DFT results

Q: What does GGA-PBEsol give for a freestanding sheet of HfSTe (+3.6% in-plane biaxial strain) (remark: doubtful)?
A: The electron affinity (EA) is 4.55 eV.

Q: What does PET-OMAD-S (machine-learned potential) give for ScZnInC<sub>2</sub> (P-4m2, tetragonal) (remark: without LO-TO splitting)?
A: The highest Γ-point phonon frequency is 523 1/cm.

Q: What does SCAN give for InGaAsSb (Pmm2, orthorhombic)?
A: The cell volume per atom is 28.5 A^3/atom.

Task: estimate the GGA-PBEsol result for a freestanding sheet of PbZrBr<sub>6</sub> (+3% in-plane biaxial strain).
Answer: strain energy per atom 4.924 meV per atom and avg. in-plane σ<sub>2D</sub> (tension > 0) 0.459 N/m

Q: What does rev-vdW-DF2 give for MoReS3Se (Pmm2) (-2.4% biaxial strain in the (010) plane, other dimensions held)?
A: The average distance from each atom to its closest neighbor is 2.416 Å, the minimum first-shell coordination distance d<sub>min</sub> of Se is 2.530 Å and the maximum distance from Se to its first-shell neighbors is 2.539 Å.

Task: estimate the GGA-PBEsol result for Co<sub>3</sub>Ag<sub>3</sub>In<sub>2</sub>Bi<sub>2</sub> (Pmm2, orthorhombic).
Answer: electronic DOS in a window of about ±0.2 eV centered on the Fermi energy 0.526 states/eV per atom, degree of spin polarisation around E<sub>F</sub> -36.21 % and largest single-site spin moment (m<sub>max</sub>) 1.254 μ_B

Task: estimate the rigid-ion Morse (force field) result for SnSiGe2O8 (P2/m).
Answer: lowest zone-center optical phonon frequency (negative if imaginary) -118.4 1/cm

Q: What does GGA-PBEsol give for Hf<sub>2</sub>Mo<sub>2</sub>CN<sub>3</sub> (P-6m2, hexagonal) (uniaxial strain ε = +3% along [11-20])?
A: The a is 2.984 Å, the unit-cell parameter c is 11.27 Å, the ρ<sub>calc</sub> is 11.33 g/cm3, the average distance from each atom to its closest neighbor is 2.225 Å, the minimum first-shell coordination distance d<sub>min</sub> of Hf is 2.235 Å and the maximum distance from Hf to its first-shell neighbors is 2.260 Å.

Q: What does PW91 give for spinel Co<sub>3</sub>Se<sub>4</sub> (Fd-3m, cubic)?
A: The electronic DOS in a window of about ±0.4 eV centered on the Fermi energy is 0.723 states/eV per atom.

Task: estimate the MACE-MPA-0 (machine-learned potential) result for Na<sub>2</sub>ClI (R-3m, rhombohedral).
Answer: cell volume per atom 29.0 A^3/atom

Task: estimate the GFN1-xTB (tight binding) result for AlB<sub>6</sub>N<sub>6</sub>P (Fmm2, orthorhombic).
Answer: electronic DOS in a window of about ±0.4 eV centered on the Fermi energy 0.080 states/eV per atom

Task: estimate the HSEsol result for Pb<sub>3</sub>Sn<sub>3</sub>STe<sub>5</sub> (Pmmm, orthorhombic) (remark: doubtful: the gap is so narrow that the bands may be crossed or inverted).
Answer: calculated minimum direct energy gap 0.131 eV

Task: estimate the r²SCAN result for ScAlN<sub>2</sub> (P3m1, trigonal) (uniaxial strain ε = +1.5% along [0001]).
Answer: a 3.307 Å, unit-cell parameter c 5.244 Å, ρ<sub>calc</sub> 3.342 g/cm3, average distance from each atom to its closest neighbor 1.942 Å, minimum first-shell coordination distance d<sub>min</sub> of Al 1.882 Å and maximum distance from Al to its first-shell neighbors 1.979 Å

Q: What does HSE give for CaSn<sub>2</sub>ZnO<sub>4</sub> (P4mm, tetragonal) (2 GPa)?
A: The calculated minimum direct energy gap is 2.459 eV.

Task: estimate the r²SCAN result for a freestanding sheet of Hf<sub>3</sub>S<sub>4</sub>Se<sub>2</sub> (+0.75% in-plane biaxial strain) (remark: doubtful).
Answer: VBM depth below vacuum 6.32 eV

Task: estimate the PET-MAD-S 1.6 (machine-learned potential) result for TaTiMo<sub>2</sub> (P2/m, monoclinic).
Answer: Hill-averaged shear modulus G<sub>H</sub> 54.46 GPa, Hill-averaged Young's modulus 146.8 GPa, ν<sub>VRH</sub> 0.347, polycrystalline longitudinal elastic wave velocity v<sub>l</sub> 4.673 km s⁻¹, transverse elastic wave velocity in the polycrystal 2.260 km s⁻¹ and Debye temperature (elastic) 297.8 K